At the DFT-PBEsol level, Mo interstitial migration in GaAs (path: the lowest for long-range travel, charge 0) (remark: a change of spin could lower the barrier; the same calculation in r2SCAN missed its lab check) shows a lowest principal value of the elastic dipole difference, saddle point minus orientation-averaged ground state (positive = expansive) of 5.3 eV, a middle principal value of the elastic dipole difference between the transition state and the orientational average of the ground state, positive for expansion of 8.5 eV and a largest principal value of the saddle-point elastic dipole tensor relative to the orientationally averaged ground-state dipole tensor (positive for lattice expansion) of 10.7 eV.